First-principles data

At the DFT-r2SCAN level, TaFe2Ru (F-43m) shows a Drude plasma energy ħΩ_p of 2.73 eV, an RMS Fermi velocity of 3.58 ×10⁵ m/s, a resistivity–mean free path product (ρλ) of 27.6 ×10⁻¹⁶ Ω m² and a transport spin polarization Pt of 32 %.
At the r2SCAN+rVV10 level, RbLaSe2 (P63/mmc) shows an E(VB) − E(VB−1) of 0.00 eV.